rVV10 run on KLaS2 (R-3m) finished: CBM effective mass = 0.65 m0
WC run on delafossite CuInO2 (R-3m) finished: CBM effective mass = 0.46 m0